First-principles data

clean Si$_{0.5}$Ge$_{0.5}$(001)-(2×1), coherently strained to the Si lattice constant (−2.0%), reaction AsH3(g) → AsH2* + H* (dissociative adsorption; AsH2 goes to the Si atom and H to the Ge atom) at the two atoms of one dimer (bare Si and bare Ge), surface supercell of 2.36 nm² | rev-vdW-DF2//r2SCAN+rVV10 (remark: not checked against measurements; one random arrangement of the alloy) | pre-reaction adsorption energy, negative when bound -0.78 eV | reaction energy relative to the separated reactants -1.64 eV
hydroxylated wurtzite ZnO(10-10), with 3.0 terminal OH, 3.0 bridging OH and 3.0 H2O per nm², reaction O-H* + Si2Cl6 → O-Si(SiCl3)Cl2* + HCl (first ligand exchange; SiCl3 = trichlorosilyl), 1.34 nm² cell | HSE06-D3(BJ)//r2SCAN+rVV10 (remark: not checked against measurements; that state lies past the path's highest saddle) | pre-reaction adsorption energy, negative when bound -1.18 eV
a-SiO$_2$ with 4.1 F/nm², ligand transfer F* + HBr → Br* + HF, which hands Br to a top Si atom (originally bonded to 3 O and 1 F), cell area 1.45 nm² | r2SCAN+rVV10 (remark: not checked against measurements; one patch of a glass that a learned potential made; the surface is metastable, as it has a lower form) | binding energy of the reactant on the surface before reaction (negative if bound) -0.34 eV | reaction energy ΔE = E(separated products) − E(separated reactants) 0.66 eV | reaction energy with products still adsorbed, relative to the separated reactants 0.44 eV | energy to desorb the gaseous product 0.22 eV
amorphous Si$_2$N$_2$O terminated with 1.7 NH$_2$, 3.4 OH and 3.4 NH groups per nm², etch step (*N)(*O)2SiF + H2O(g) → (*N)(*O)SiF(OH) + *OH (H2O breaking the Si-O back bond), Si site, starting neighbours F 1.59 Å, O 1.62 Å, O 1.62 Å, N 1.70 Å, the 1.62 Å bond breaks, 1.18 nm² surface cell | HSE06-D3(BJ)//r2SCAN+rVV10 (remark: not checked against measurements; one patch of a glass that a learned potential made; one site of one small amorphous model; the surface is metastable, as it has a lower form) | initial-state adsorption energy E$_{ad}$ (negative for binding) -0.81 eV
otherwise H-saturated 3C-SiC(001)-2×1 slab, reaction CH3Cl(g) → CH3* + Cl* (dissociative adsorption) at the two atoms of one dimer (bare Si and bare Si), surface supercell of 1.52 nm² | RPBE//r2SCAN+rVV10 (remark: not checked against measurements) | pre-reaction adsorption energy, negative when bound -0.07 eV | reaction energy relative to the separated reactants -3.49 eV
LaF3(0001), ligand transfer F* + SiF2Cl2 → Cl* + SiF3Cl, which hands Cl to a top La atom (originally bonded to 9 F), 1.33 nm² cell | r2SCAN+rVV10 (remark: not checked against measurements) | binding energy of the reactant on the surface before reaction (negative if bound) -0.90 eV
2×1 reconstruction of the clean Ge(001) surface, reaction Si4H10(g) → Si2H5* + Si2H5* (dissociative adsorption; the two halves go to facing atoms of two dimer rows) at whichever two nearby dimer atoms give the lowest path (bare Ge and bare Ge), surface supercell of 2.56 nm² | rev-vdW-DF2//r2SCAN+rVV10 (remark: not checked against measurements) | pre-reaction adsorption energy, negative when bound -0.74 eV | reaction energy relative to the separated reactants -1.47 eV | energy of reaction from isolated reactants to product, at the best site identified -1.67 eV
clean anatase (101) face of TiO$_2$, reaction SiH3(NiPr2) → SiH3* + NiPr2* (dissociative adsorption), simulation cell of area 1.16 nm² | RPBE//r2SCAN+rVV10 (remark: not checked against measurements) | reactant E$_{ad}$ (negative for exothermic adsorption) 0.38 eV | reaction energy relative to the separated reactants 0.93 eV | ΔE$_r$ (separated reactants → product) at the best site found 0.82 eV
adsorbate-free (1$\bar{1}$02) surface of alpha-phase Al$_2$O$_3$, etch step *Al + *OH + HCl(g) → *Al-Cl + H2O(g) (HCl turning OH into H2O; once the site has reacted with 1 HCl), in-plane cell area of 1.22 nm² | rev-vdW-DF2//r2SCAN+rVV10 (remark: not checked against measurements) | initial-state adsorption energy E$_{ad}$ (negative for binding) -0.54 eV | reaction energy ΔE$_r$ (free reactants → free products) 0.92 eV | relative energy of the adsorbed product state (separated reactants = 0) -0.32 eV
fluorinated bixbyite In2O3(111), with 3.4 F per nm², ligand transfer F* + Al(C2H5)3 → C2H5* + AlF(C2H5)2, which hands C2H5 to a top In atom (originally bonded to 3 O and 3 F), 1.78 nm² cell | RPBE//r2SCAN+rVV10 (remark: not checked against measurements; the reagent may bind far more strongly at the surface's O) | binding energy of the reactant on the surface before reaction (negative if bound) -0.10 eV
HfF$_4$(100), ligand transfer F* + Zn(C2H5)2 → C2H5* + ZnF(C2H5), which hands C2H5 to a top Hf atom (originally bonded to 6 F), cell area 1.52 nm² | r2SCAN+rVV10 (remark: not checked against measurements) | binding energy of the reactant on the surface before reaction (negative if bound) -0.88 eV | reaction energy ΔE = E(separated products) − E(separated reactants) 0.86 eV | reaction energy with products still adsorbed, relative to the separated reactants -1.15 eV | energy to desorb the gaseous product 2.01 eV
Si(111) surface covered with adsorbed bromine, reaction H(g) + Br* → HBr(g) (abstraction by a radical) at a surface Si atom, surface supercell of 1.15 nm² | RPBE//r2SCAN+rVV10 (remark: not checked against measurements; its electronic state is in doubt) | pre-reaction adsorption energy, negative when bound -0.34 eV
β-phase Si$_3$N$_4$(0001) at coverages of 6.0 NH$_2$ nm⁻² and 6.0 NH nm⁻², reaction B-N-H* + Ti(NMe2)4 → B-N-Ti(NMe2)3* + HNMe2 (next cycle's ligand exchange; following N-H* + BCl3 → N-BCl2* + HCl and then N-BCl2* + NH3 → N-BCl(NH2)* + HCl and then N-BCl(NH2)* + NH3 → N-B(NH2)2* + HCl; the grafted B is bonded to one NH of the surface), simulation cell of area 1.50 nm² | HSE06-D3(BJ)//r2SCAN+rVV10 (remark: not checked against measurements) | reactant E$_{ad}$ (negative for exothermic adsorption) -0.77 eV | reaction energy after byproduct desorption, relative to the separated reactants -0.57 eV | relative energy of the adsorbed product state before desorption (separated reactants = 0) -1.03 eV | energy of desorption of the volatile reaction product 0.46 eV
InN(10$\bar{1}$0) surface without adsorbates, reaction N2H4(g) → NH2* + NH2* (dissociative adsorption; NH2 goes to the N atom and NH2 to the In atom) at two top atoms that face each other across a trough (bare In and bare N), surface supercell of 1.61 nm² | RPBE//r2SCAN+rVV10 (remark: not checked against measurements) | pre-reaction adsorption energy, negative when bound -1.03 eV | reaction energy relative to the separated reactants -1.20 eV
hydroxylated m-ZrO$_2$(001) slab carrying 7.5 bridging OH groups per square nanometre, reaction O-H* + SiH3(NiPr2) → O-SiH3* + HNiPr2 (first ligand exchange), simulation cell of area 1.07 nm² | RPBE//r2SCAN+rVV10 (remark: not checked against measurements; other bonds change too) | reactant E$_{ad}$ (negative for exothermic adsorption) 0.89 eV | reaction energy after byproduct desorption, relative to the separated reactants -0.36 eV | relative energy of the adsorbed product state before desorption (separated reactants = 0) 0.20 eV | energy of desorption of the volatile reaction product -0.56 eV
β-ZrF4(100), ligand transfer F* + SiHCl(CH3)2 → H* + SiFCl(CH3)2, which hands H to a top Zr atom (originally bonded to 6 F), 1.54 nm² cell | ωB97M-V//r2SCAN+rVV10 (remark: not checked against measurements) | binding energy of the reactant on the surface before reaction (negative if bound) -0.67 eV | reaction energy ΔE = E(separated products) − E(separated reactants) 0.95 eV | reaction energy with products still adsorbed, relative to the separated reactants -0.21 eV | energy to desorb the gaseous product 1.16 eV